First-principles data

rev-vdW-DF2 gives NH2 adsorbates on η2-CuAl(001) with Al/Cu termination, b < c < a axis convention (1.23 nm² of surface per periodic cell) (remark: not checked against measurements) a mean formation energy per adsorbate (0.8 per nm², against NH3(g) and H2(g)) of -1.26 eV.